Computed values

formula	system	theory	Ti-O Wiberg bond order (bond to the leaving group)	intrinsic atomic orbital charge on the central Ti [e]	intrinsic atomic orbital charge on the leaving O [e]
third transition state in the aqueous cleavage of the Ti-O bond of Ti(OH)3-OTi(OH)3 (a cluster model of TiO2) by two HF	3 further explicit waters, etchant at 1 mol/L, its parts already together, a path on which the metal first binds the new group; at this point: Ti-O breaks	ωB97M-V/SMD//B3LYP-D4	0.06	1.46	-0.70
second transition state in the aqueous cleavage of the Ti-O bond of Ti(OSiH3)2(OH)-OSiH3 (a cluster model of a silicate of Ti) by F⁻	3 further explicit waters, etchant at 1 mol/L, a path on which the metal first binds the new group; at this point: H transfer	ωB97M-V/SMD//B3LYP-D4	0.39	1.40	-0.94